Simulation summary

Ti3Sb (Pm-3m)
functional: r²SCAN
density of electronic states g(E) within roughly 0.2 eV on either side of the Fermi level: 1.292 states/eV per atom
average v_F: 2.466 10⁵ m/s

RbCuCl3 (I4/mcm), (100) surface, 10.5 Å film
functional: GGA-PBEsol
surface energy γ: 0.13 J/m²